tetragonal CoK5O2Se [P4/mmm, No. 123]
functional: HSE06 hybrid DFT
calculated band-gap energy: 2.31 eV

tetragonal AlNbPd [I4mm, No. 107]
functional: r2SCAN meta-GGA
interband ε_2 at 3 eV: 19
interband ε_2 at 5 eV: 10

monoclinic BaI8MgSr2 [P2/m, No. 10]
functional: r²SCAN+rVV10
energy above the convex hull: 76 meV per atom
cohesive energy (E_coh): 3.36 eV atom⁻¹
volumetric mass density: 4.22 g cm⁻³
energy of formation including the spin-orbit interaction: -1.709 eV atom⁻¹

Li6Mg3Tl [P21/m]
functional: r2SCAN meta-GGA
worst-axis ρ_0λ: 18.8 ×10⁻¹⁶ Ω m²

Nb2Fe3Ir [R-3m]
functional: r2SCAN meta-GGA
volume per atom: 14.3 Å³ per atom

D022-Ga3Ti [I4/mmm, No. 139]
functional: r2SCAN meta-GGA
real part ε_1 of the complex permittivity for 633 nm light: 18
imaginary part of the dielectric function at 633 nm: 21

orthorhombic Au9Ga2La3 [Immm, No. 71]
functional: r2SCAN meta-GGA
⟨q_Bader⟩(La): 1.71 e
⟨q_Bader⟩(Au): -0.66 e
⟨q_Bader⟩(Ga): 0.39 e

monoclinic BiP2Pd8 [C2/m, No. 12]
functional: r2SCAN meta-GGA
second-order elastic constant C46: -6.1 GPa